DFT results

With r²SCAN, we obtain for Y3Ge5 (#43) a resistivity at 300 K of a square wire 8 nm wide in r2SCAN of 84.9 μΩ cm.